Computed values

[DFT-r2SCAN] γ-MoC in P-6m2, (21-30) surface: specific surface energy = 3.64 J m⁻²
[r2SCAN+rVV10] AlSiO2(AsO4) in P2_12_12_1: m*_DOS,e = 0.60 m_0, hole DOS mass = 11.39 m_0, smallest splitting between the lowest and next conduction bands near the conduction band minimum = 0.37 eV, lightest principal electron mass = 0.59 m_0, maximum directional electron effective mass = 0.64 m_0, energy separation between the CBM and the opposite-spin conduction band edge = 0.00 eV
[r2SCAN+rVV10] chalcopyrite BeSiAs2 in I-42d, (102) surface: specific surface energy = 1.20 J m⁻²
[DFT-r2SCAN] Bi3SnTa3WO16 in C2: ΔEf = -2.33 eV/atom
[DFT-r2SCAN] Mn2FeGa2Al in Cmmm: ρ = 6.76 g/cm³, formation energy with respect to competing phases = 2 meV atom⁻¹, atomization energy per atom = 3.64 eV/atom, total density of states (TDOS) at EF = 0.47 per eV per atom
[r2SCAN+rVV10] Cs3Ga2BTe2S4 in C2/c: V/N = 32.5 Å³/atom
[DFT-r2SCAN] Mg2PtO4 in Cm: ρ = 6.58 g/cm³, formation energy with respect to competing phases = 37 meV atom⁻¹, atomization energy per atom = 4.89 eV/atom
[DFT-r2SCAN] TiNiPd in P4/nmm: V/N = 13.8 Å³/atom
[DFT-r2SCAN] LiLuO2 (10-17) surface in R-3m: specific surface energy = 0.83 J m⁻²
[r2SCAN+rVV10, with faces that a learned potential relaxed and DFT didn't] K3IrSn12 in Fm-3: 5 nm particle formation energy from slabs optimized with a machine learning potential rather than DFT = -0.030 eV/atom
[DFT-r2SCAN] CeCu4Cd in F-43m: V/N = 15.9 Å³/atom
[DFT-r2SCAN] K4CuCl5 in C2/m: EST(h⁺) = 1.15 eV, energy of the self-trapped hole level above the valence band maximum = 1.97 eV
[DFT-r2SCAN] ScWN3 in I4/m: net magnetic moment μ = 0.00 μB/atom
[r2SCAN+D4] RaBON in R-3c: modulus of rigidity = 21 GPa, elastic modulus (E) = 58 GPa
[DFT-HSE06] Ru3O3F8 in P4/mcc: calculated min. direct gap = 2.01 eV
[DFT-r2SCAN] Mg8ScZr7N16 in P-42m: ΔEf = -1.56 eV/atom
[DFT-r2SCAN] SiB2O5 in P2_12_12_1: net magnetic moment μ = 0.00 μB/atom
[DFT-r2SCAN] BaSc31S32 in P4/mmm: ρ = 3.67 g/cm³, formation energy with respect to competing phases = 50 meV atom⁻¹, atomization energy per atom = 5.54 eV/atom, total density of states (TDOS) at EF = 0.52 per eV per atom
[DFT-r2SCAN] Zn2NCl in Pna2_1: net magnetic moment μ = 0.00 μB/atom
[DFT-r2SCAN] CaLa3Hf2Ru2O12 (01-1) surface in P1: specific surface energy = 1.39 J m⁻²
[r2SCAN+rVV10] KLiAgSbS4 (201) surface in P-42_1m (remark: perhaps lowered by a distortion): specific surface energy = 0.40 J m⁻²
[DFT-r2SCAN] Nd8O9Se3 in P21/m: ρ = 6.59 g/cm³, formation energy with respect to competing phases = 43 meV atom⁻¹
[r2SCAN+rVV10] LiMgInS3 in Imm2: ΔEf = -1.28 eV/atom
[r2SCAN+rVV10] Li2CdSiTe4 (230) surface in Pmn2_1: specific surface energy = 0.31 J m⁻²